Simulation summary

[PBE] trigonal ordered TiS0.75Se1.25 (P3m1, #156) (remark: doubtful: it includes the strain energy of another functional's geometry): formation energy per atom = -1.2 eV per atom
[PET-OMAD-S (machine-learned potential)] Pb4C3Ge (P-4m2): formation energy per atom = 1.3 eV per atom
[PBE] trigonal ordered W0.5Mo0.5N (P3m1, #156): formation energy per atom = -0.3 eV per atom
[r²SCAN] tetragonal AuInO (P-42m, #111): formation energy per atom = -0.2 eV per atom
[MS2] tetragonal As2Ni2Sr (P4/nmm, #129) (remark: doubtful: it includes the strain energy of another functional's geometry): formation energy per atom = -0.7 eV per atom
[PET-MAD-S 1.6 (machine-learned potential)] orthorhombic ordered InSbSe1.5Te1.5 (Imm2, #44): formation energy per atom = -0.2 eV per atom
[PET-OMAD-S (machine-learned potential)] orthorhombic HfSi2Ta (Cmmm, #65): formation energy per atom = -0.4 eV per atom
[TPSS] rhombohedral AgCaN2Sc (R3m, #160) (remark: doubtful: it includes the strain energy of another functional's geometry): formation energy per atom = -0.5 eV per atom
[PET-OMat-S (machine-learned potential)] monoclinic ordered Sn0.2Ge0.8S0.2Se0.8 (C2/m, #12): formation energy per atom = -0.2 eV per atom
[PET-OMAD-S (machine-learned potential)] trigonal C4NbSi3 (P3m1, #156): formation energy per atom = -0.1 eV per atom
[PET-OMat-S (machine-learned potential)] monoclinic CrMo3N4 (C2/m, #12): formation energy per atom = -0.5 eV per atom
[LDA] HfS2Se2Sn, 2D form: formation energy per atom = -0.8 eV per atom
[r²SCAN] trigonal ordered Ga0.75Al0.25Sb0.125As0.875 (P3m1, #156) (remark: doubtful: it includes the strain energy of another functional's geometry): formation energy per atom = -0.4 eV per atom
[PBE] orthorhombic ordered Sn0.5Si0.5O2 (C2221, #20): formation energy per atom = -2.0 eV per atom
[revPBE] orthorhombic NiRu3Si8 (Cmmm, #65) (remark: doubtful: it relaxed to a cell whose proportions differ from the given one's by over 8%): formation energy per atom = -0.2 eV per atom
[LDA] Sn3C2Ge (P63mc) (remark: doubtful: it includes the strain energy of another functional's geometry): formation energy per atom = 0.8 eV per atom